DFT results

We ran PBEsol on cubic O3SrTi (+3% biaxial (001) strain at constant perpendicular cell length) and found that its mean nearest-neighbour distance is 2.141 angstrom, its minimum first-shell coordination distance d_min of Ti is 1.948 angstrom and its longest center-to-vertex distance in the Ti coordination polyhedron is 2.006 angstrom.